1. Sc2ZnO4 (No. 160), oxygen-site nitrogen (site 2 of 4), 1 out of 16: DFT (PBEsol) net magnetic moment of the simulation cell (spin only) 1 μ_B, maximum site-projected spin moment 0.529 μ_B
2. SrBi2O6 (No. 162), neutral bismuth vacancy, calculated in a cell of 27 atoms: r2SCAN meta-GGA net magnetic moment of the simulation cell (spin only) 3.001 μ_B, maximum site-projected spin moment 0.450 μ_B
3. HgMnF6 (No. 148), neutral fluorine vacancy, calculated in a cell of 32 atoms: DFT-LDA net magnetic moment of the simulation cell (spin only) 13 μ_B, maximum site-projected spin moment 3.759 μ_B
4. MgCdSSe (No. 156), magnesium-site silver (next to 4 Se), 1 out of 8: r2SCAN meta-GGA (remark: doubtful: the moment doesn't fit the electron count, so bands are partly filled on this k-mesh) net magnetic moment of the simulation cell (spin only) 0.778 μ_B, maximum site-projected spin moment 0.143 μ_B
5. orthorhombic MgSiN2 (Pna21), Re substituting for Mg, 25% Re: r2SCAN meta-GGA net magnetic moment of the simulation cell (spin only) 1 μ_B
6. Lu3TaO7 (No. 20), lutetium-site lead (7-fold site), 1 out of 12: DFT (PBEsol) net magnetic moment of the simulation cell (spin only) 1 μ_B, maximum site-projected spin moment 0.197 μ_B
7. Cu2NiSiO5 (No. 12), neutral oxygen vacancy (site 1 of 4), calculated in a cell of 36 atoms: r2SCAN meta-GGA net magnetic moment of the simulation cell (spin only) 14 μ_B, maximum site-projected spin moment 1.692 μ_B
8. cubic zinc selenide, zinc-site iron, 1 out of 27: r²SCAN+rVV10 net magnetic moment of the simulation cell (spin only) 4 μ_B, maximum site-projected spin moment 3.423 μ_B
9. Sr2SnO4 (Cmce), Mn substituting for Sn, 1 in 4: r2SCAN meta-GGA net magnetic moment of the simulation cell (spin only) 3 μ_B, maximum site-projected spin moment 2.651 μ_B
10. K2N2O5 (No. 1), neutral potassium vacancy (6-fold site), calculated in a cell of 54 atoms: DFT (PBEsol) net magnetic moment of the simulation cell (spin only) 1 μ_B, maximum site-projected spin moment 0.065 μ_B
11. Mg3ZnO4 (Cm), Au substituting for Mg (site 1 of 3), 1 in 12: r2SCAN meta-GGA net magnetic moment of the simulation cell (spin only) 1 μ_B, maximum site-projected spin moment 0.374 μ_B
12. LiLa2FeO6 (No. 148), iron-site magnesium, 1 out of 4: DFT (PBEsol) (remark: not the ground state) net magnetic moment of the simulation cell (spin only) 6.075 μ_B, maximum site-projected spin moment 2.193 μ_B
13. post-perovskite magnesium metasilicate, magnesium-site rhenium, 16.7% Re-doped: r2SCAN meta-GGA net magnetic moment of the simulation cell (spin only) 1 μ_B, maximum site-projected spin moment 0.606 μ_B
14. CoCl3, neutral Cl vacancy in a sheet, 32-atom cell: DFT (PBEsol) net magnetic moment of the simulation cell (spin only) 3 μ_B, maximum site-projected spin moment 1.200 μ_B
15. theta-alumina, aluminum-site magnesium (6-fold site), 1 out of 12: DFT (PBEsol) (remark: doubtful) net magnetic moment of the simulation cell (spin only) 0.496 μ_B, maximum site-projected spin moment 0.083 μ_B
16. wolframite-type MgWO4 (P2/c), Ge substituting for W, 1 in 8: r²SCAN+rVV10 net magnetic moment of the simulation cell (spin only) 2 μ_B, maximum site-projected spin moment 0.759 μ_B